According to PBEsol, the (11-20) face of Hf2CN4 (P-3m1) (5.3 Å film) has a surface energy γ of 1.46 J m-2. According to r2SCAN, Ba2Pd6SiAs (R-3m) has a length of lattice vector a of 6.712 Å, a unit cell dimension c of 16.41 Å, a D_calc of 7.905 g/cm3, an average nearest-neighbor distance of 2.588 Å and a shortest interatomic contact of 2.415 Å. At the PET-MAD-S 1.6 (machine-learned potential) level, YRh2PdGa4 (R-3m) (remark: without LO-TO splitting) shows an ω_max(Γ) of 219 cm^-1. At the LDA level, a C-on-O substitution (site 1 of 4) in CaGa4O7 (C2/c) (1 in 14) (remark: doubtful: it includes the strain energy of another functional's geometry) shows a substitution energy E_sub of 8.63 eV. According to HSE06, the (110) face of Hf2MnRh (Fm-3m) (11.2 Å film) (remark: doubtful: it includes the strain energy of another functional's geometry) has a surface energy γ of 1.64 J m-2. At the r2SCAN+rVV10 level, Ba6PdN (C2/m) (remark: doubtful: it includes the strain energy of another functional's geometry) shows a formation enthalpy of -0.34 eV atom⁻¹. According to r2SCAN+rVV10, Y2Co2Ga (C2/c) has a net magnetic moment μ of 0.18 μ_B/atom. At the HSE06 level, a P-on-Se substitution in Sr2Mn2OSe2F2 (I4/mmm) (1 in 8) (remark: doubtful) shows a total spin magnetic moment of the cell of 0.000 μ_B and a maximum spin magnetic moment on a single atom of 4.431 μ_B. At the PET-MAD-S 1.6 (machine-learned potential) level, the (10-10) face of Ca2Ag6Zn (P-3m1) (10.1 Å film) shows a surface energy γ of 0.81 J m-2. At the HSE06 level, a neutral missing Br atom (next to 1 Mn and 2 V) in V2MnBr6 (C2/m) (27-atom cell, from the pure elements) (remark: not the ground state; doubtful: it includes the strain energy of another functional's geometry) shows an E_f of 3.79 eV. At the r2SCAN level, the (110) face of VMo3 (Fm-3m) (4.4 Å film) shows an E_vac − EF of 4.53 eV. At the BEEF-vdW level, the (110) surface of Au8Ag3Ga2 (Cmmm) (20.9 Å film) shows an E_vac − EF of 4.83 eV.